Computed values

Hg2TeS (P-4m2, tetragonal) by DFT-LDA => energy of mixing ΔE_mix (reference states: HgTe and HgS, both in space group F-43m) 31.91 meV/atom